formula; space group; case; method; remark; result
Np4SO3; Pm-3m; Ta substituting for Np (next to 4 O and 2 S), 25% Ta; TASK; -; "total spin magnetic moment of the cell 11.99 Bohr magnetons; maximum local spin moment 4.203 Bohr magnetons"
γ-InSe; R3m; Li substituting for Se (site 1 of 2), 1 in 14; r2SCAN+rVV10; doubtful; "total spin magnetic moment of the cell 0.250 Bohr magnetons; maximum local spin moment 0.019 Bohr magnetons"
kusachiite (copper bismuth oxide); -; Si_Cu, 1 in 4; r2SCAN meta-GGA; not the ground state; "total spin magnetic moment of the cell 1 Bohr magnetons; maximum local spin moment 0.511 Bohr magnetons"
Mg2SiO4; P-3m1; Fe substituting for Si, 1 in 6; MS2; -; "total spin magnetic moment of the cell 2 Bohr magnetons; maximum local spin moment 1.497 Bohr magnetons"
cadmium sulfide (CdS); Cm; P_S (site 4 of 6), 1 in 24; DFT (PBEsol); doubtful: the moment doesn't fit the electron count, so bands are partly filled on this k-mesh; "total spin magnetic moment of the cell 0.556 Bohr magnetons; maximum local spin moment 0.178 Bohr magnetons"
CuAsO4; I-4; Zn substituting for Cu, 1 in 4; r2SCAN meta-GGA; -; "total spin magnetic moment of the cell 1 Bohr magnetons; maximum local spin moment 0.151 Bohr magnetons"
MgFe2; Fd-3m; neutral Fe vacancy, 24-atom cell; r2SCAN meta-GGA; doubtful; total spin magnetic moment of the cell 38.36 Bohr magnetons
K2Li3I5; C2/m; Mg substituting for Li (4-fold site), 1 in 9; PBEsol+D3(BJ); -; "total spin magnetic moment of the cell 1 Bohr magnetons; maximum local spin moment 0.490 Bohr magnetons"
TlRbI2; R-3m; Pb_Tl, 1 in 7; r2SCAN+rVV10; -; "total spin magnetic moment of the cell 1 Bohr magnetons; maximum local spin moment 0.478 Bohr magnetons"
GdVO4; I41/amd; Ca substituting for Gd, 1 in 6; r2SCAN meta-GGA; -; "total spin magnetic moment of the cell 34 Bohr magnetons; maximum local spin moment 6.933 Bohr magnetons"
BaIrSbO6; P312; neutral O vacancy, 27-atom cell; r2SCAN+D3(BJ)-ATM; -; "total spin magnetic moment of the cell 4 Bohr magnetons; maximum local spin moment 0.884 Bohr magnetons"
AlBaBO3F2; P63/m; Al_Ba^0, 48-atom cell; r2SCAN meta-GGA; -; "total spin magnetic moment of the cell 1 Bohr magnetons; maximum local spin moment 0.165 Bohr magnetons"